{"formula": "Cs2BeTiO4", "sg": "No. 216", "xc": "r²SCAN", "formation enthalpy [eV/atom]": -2.66}